First-principles data

According to HSE06 (relaxed in HSE06), an O vacancy in amorphous In-Ga-Zn oxide (In:Ga:Zn = 5:1:6) (remark: a learned potential made the glass; not checked against measurements) has a standard deviation over samples of the barrier to long-range migration out of the deepest site, charge state +2 of 0.17 eV.